When Ni(cyclo[CCHCHCHCH])(CH2CHCH2) adsorbed on Al/Ni-terminated NiAl(110) precovered with 12.8 Al per nm² (0.94 nm² cell) is calculated with rev-vdW-DF2 (remark: the surface itself rearranges; an adsorbed state may be short-lived), the shortest adsorbate-to-substrate Ni–Al bond distance is 2.48 angstrom, the shortest adsorbate-to-substrate C–Al bond distance is 2.03 angstrom, the d_max(Ni-C) within the adsorbate is 2.32 angstrom and the length of the longest C-C bond within the adsorbed species is 1.47 angstrom.